Simulation summary

r2SCAN+rVV10 predicts that Bi3SbS6 [R3, rhombohedral] has a magnetization M of 0.00 μ_B/atom.

r2SCAN+rVV10 gives Tl2SnSb3O12 [P312] a magnetization M of 0.00 μ_B/atom.

r2SCAN predicts that TiPt6Sn [Fm-3m] has a magnetization M of 0.00 μ_B/atom.

r2SCAN predicts that Sc4O3N [R-3m, rhombohedral] has a magnetization M of 0.00 μ_B/atom.